Calculated properties

Compound & Symmetry & System & Functional & Remark & Calculated Eg [eV] \\
\hline
MgPb3Sn2Se6 & #156 & under uniaxial strain of -1% in the [11-20] direction & HSE06 & - & 0.2 \\
Sr2Pb3O8 & #12 & - & PBEsol & - & 1.2 \\
Ti2Ir3Ru3 & #164 & - & PBEsol & - & 0.0 \\
W4CuAgGa2 & Pm & - & HSE06 & - & 0.0 \\
Ba2MnP2O8 & #12 & (001) biaxial strain, ε = -1.6% & HSE06 & - & 3.4 \\
Ti5Mo4Ni & #123 & - & HSE06 & - & 0.0 \\
RbAgC2 & #131 & - & HSE12s & - & 3.8 \\
Ni5GaP & #123 & (100) biaxial strain, ε = -2% & HSE06 & - & 0.0 \\
Hg2Cd4S3Se3 & #156 & - & r2SCAN & - & 0.4 \\
Na2AgTlF6 & R3 & -3% biaxial strain in the (11-20) plane, other dimensions held & B3LYP & - & 3.0 \\
C4H12Br4FeAs & F-43m & at 3 GPa & r²SCAN+rVV10 & - & 1.6 \\
U2CoS5 & C2/c & +3% biaxial strain in the (001) plane & HSE06 & doubtful & 1.1 \\
In5AsAlP7 & R3m & -3% biaxial strain in the (0001) plane & r2SCAN & - & 0.0 \\
InCdGaF6 & P312 & - & HSE06 & - & 3.5 \\
Nb7Ge & #139 & under uniaxial strain of -1.5% in the [110] direction & SOGGA & - & 0.0 \\
C12H14Cl4N4O2Pt & #2 & under 6 GPa & rVV10 & - & 1.5 \\
MgSb4O8 & #2 & - & TM & - & 1.8 \\
Ca2Pd6Ga & #12 & under uniaxial strain of +2% in the [100] direction & r2SCAN & - & 0.0 \\
Mn5Ga2Al & I4/mmm & - & PBEsol+DMFT & not the ground state & 0.0 \\
Rb2PdO2 & #71 & - & r2SCAN & - & 1.5 \\
CdHfF6 & R-3 & at 6 GPa & r2SCAN & - & 6.5 \\
Mg2Hg3ZnS6 & #156 & - & B1WC & - & 1.5 \\
Sn3Ge3Pb2 & #160 & - & PBEsol & - & 0.0 \\
TlCu2BiCl6 & R-3 & - & DD-r²SCANH & - & 4.1 \\
Co8Ge & #139 & - & PBEsol & - & 0.0 \\
MnCoSn & #107 & - & PBEsol+DMFT & - & 0.0 \\
Ti2Nb3Ru5 & #123 & - & vdW-DF3-opt1 & - & 0.0 \\
ZnHgSSe & P3m1 & -4.5% biaxial strain in the (10-10) plane, other dimensions held & HSE06 & - & 1.4 \\
Ti4C2PSe & #187 & - & HSE06 & - & 0.0 \\
Ga3TeSe2 & #12 & - & HSE06+D3 & - & 2.0 \\
TiZn7 & #166 & constrained to the MnZn7 lattice & PBEsol & - & 0.0 \\
Pd2AgCu2In & P-6m2 & at 8 GPa & HSE06 & - & 0.0 \\